Calculated properties

| compound | space group | system | method | remark | result |
|---|---|---|---|---|---|
| V2ZrCrN4 | Pmmm, No. 47 | - | HISS | - | theoretical bandgap 0.00 eV |
| Cs2BiF6 | P-3m1, No. 164 | (10-10)-oriented surface, 5.6 Å thick | r2SCAN+SOC | doubtful: the average over energy may be far from the value at the Fermi level itself, and can even change the other way | density of states within about 0.2 eV of the Fermi energy 0.570 states/eV per atom |
| Bi2Si3O9 | P6_3/m, No. 176 | point defect Na_{Bi}, substituted fraction x = 1/4 | optB88-vdW | doubtful: it includes the strain energy of another functional's geometry | substitutional energy 2.54 eV |
| NbCo5 | Cmmm, No. 65 | - | PBEsol | - | isotropic aggregate V_P 6.357 km s⁻¹; v_t (polycrystal) 3.417 km s⁻¹; Debye temperature Θ_D from the average sound velocity 506.7 K |
| alpha-elemental boron | R-3m, No. 166 | point defect Sn_{B} (6-fold site), substituted fraction x = 1/48 | AM05 | doubtful: it includes the strain energy of another functional's geometry | substitutional energy 7.36 eV |
| ordered Hf0.2Ti0.8Te2 | P-3m1, No. 164 | point defect S_{Te} (site 5 of 5), substituted fraction x = 1/30 | optB88-vdW | doubtful: it includes the strain energy of another functional's geometry | substitutional energy -1.10 eV |
| PuIn | P4/mmm, No. 123 | - | TM | - | density of states within about 0.2 eV of the Fermi energy 2.120 states/eV per atom; average Fermi velocity 1.825 10⁵ m/s; spin polarization near the Fermi level 80.93 %; max. atomic spin moment m_s 5.512 μB |
| Ti2VSi3 | Amm2, No. 38 | (010)-oriented surface, 9.3 Å thick | HSE06 | - | theoretical bandgap 0.00 eV |
| CsGaBiH | P3m1, No. 156 | - | r2SCAN | doubtful: the gap is so narrow that the bands may be crossed or inverted | theoretical direct band gap 0.067 eV |
| Au3Ag7In2 | P3m1, No. 156 | point defect V_{In}^0 (next to 6 Ag and 6 In), supercell size: 48 atoms, reference: pure elements | SG4 | doubtful: it includes the strain energy of another functional's geometry | formation energy E_f 0.32 eV |
| RhAu4 | I4/m, No. 87 | - | HSE06 | - | density of states within about 0.2 eV of the Fermi energy 0.348 states/eV per atom |
| V2Pt9Ga | P4/mmm, No. 123 | - | WC | - | density of states within about 0.4 eV of the Fermi energy 0.844 states/eV per atom; spin polarization near the Fermi level 52.18 %; max. atomic spin moment m_s 1.235 μB |
| HfTi2Si2 | P4/mbm, No. 127 | (100)-oriented surface, 10.3 Å thick | PBEsol | - | surface formation energy 2.63 J m-2 |
| CaPd2GeSi | I4mm, No. 107 | (100)-oriented surface, 6.3 Å thick | PET-OMAD-S (machine-learned potential) | - | surface formation energy 1.11 J m-2 |
| Y2Ni2Sn | P4/mbm, No. 127 | (100)-oriented surface, 3.6 Å thick | WC | - | work function φ 2.38 eV |
| Sc3FeIn3Ge2 | P-62m, No. 189 | (10-10)-oriented surface, 18.3 Å thick | PBEsol | - | density of states within about 0.2 eV of the Fermi energy 0.616 states/eV per atom |
| Li3CeSb2 | P-3m1, No. 164 | (10-10)-oriented surface, 15.7 Å thick | PBEsol+SOC | - | max. atomic spin moment m_s 0.852 μB; largest magnitude of the atomic orbital moment μ_L 0.773 μB |
| Zr3Pd4 | R-3, No. 148 | point defect Pt_{Pd} (site 2 of 3), substituted fraction x = 1/16 | r2SCAN | - | lattice parameter along the a axis 12.56 Å; lattice parameter c 5.552 Å; average bond length at the dopant site (8 nearest neighbors) 2.871 Å; change in average atomic volume 0.011 % |
| Hf2CoNi3Si4 | P-4m2 | neutral Ni-on-Hf antisite, 40-atom cell | r2SCAN | - | average outward displacement of the defect's nearest neighbors 0.003 Å; max. displacement of host atoms 0.061 Å |
| β-lead(IV) oxide | - | (100)-oriented surface, 10.0 Å thick | N12 | - | valence band maximum below the vacuum level 7.61 eV |
| Ba2Mg6Ge3 | P-62m, No. 189 | - | HSE06 | - | density of states within about 0.4 eV of the Fermi energy 0.299 states/eV per atom |
| Sc4TlIn3Se8 | R-3m, No. 166 | - | MACE-MPA-0 (machine-learned potential) | - | average volume per atom 26.1 Å3/atom |
| Ti3CoSi2 | Pnnm, No. 58 | - | AM05 | doubtful: it includes the strain energy of another functional's geometry | formation energy per atom -0.78 eV per atom |
| Hf3TaMn2Au18 | I4mm | - | N12 | - | density of states within about 0.4 eV of the Fermi energy 0.988 states/eV per atom; spin polarization near the Fermi level -21.81 %; max. atomic spin moment m_s 3.968 μB |
| CaIrNiP2 | I-4m2, No. 119 | (100)-oriented surface, 9.9 Å thick | LDA | doubtful: it includes the strain energy of another functional's geometry | surface formation energy 1.30 J m-2 |
| WTaAs3 | C2/m | (100) surface, 5.5 Å film | HSE12s | - | theoretical bandgap 0.00 eV |
| Cs2ZnSnTe3Se | Cm, No. 8 | - | WC | doubtful: it includes the strain energy of another functional's geometry | alloy formation enthalpy from the I-42m parent compounds Cs2ZnSnTe4 and Cs2ZnSnSe4 6.573 meV atom⁻¹ |
| ordered In0.25Ga0.5Al0.25As | Pmm2, No. 25 | point defect Si_{Ga} (site 1 of 2), substituted fraction x = 1/8 | HSE06 | doubtful: it includes the strain energy of another functional's geometry | substitutional energy 1.88 eV |
| La5P4S | I4/mmm, No. 139 | (001)-oriented surface, 14.9 Å thick | r2SCAN | - | density of states within about 0.2 eV of the Fermi energy 0.218 states/eV per atom |
| Nb5Te4 | I4/m, No. 87 | (101)-oriented surface, 6.8 Å thick | SOGGA | doubtful: it includes the strain energy of another functional's geometry | surface formation energy 1.30 J m-2 |
| Mn2Fe4Co | R3m, No. 160 | (11-20)-oriented surface, 3.6 Å thick | r2SCAN | - | average nearest-neighbour interatomic distance 2.437 Å; distance between the top and bottom atomic planes of the slab 2.852 Å; shortest interatomic distance d_min 2.181 Å |
| NiAgCu2 | I4/mmm, No. 139 | (100)-oriented surface, 7.5 Å thick | HSE06 | - | theoretical bandgap 0.00 eV |